Calculated properties

Task: estimate the LDA result for InGaAlBP₄ in Cm (remark: doubtful: it includes the strain energy of another functional's geometry).
Answer: energy of mixing from Ga2AlBP4 and In2AlBP4 in the Cm structure 4.634 meV/atom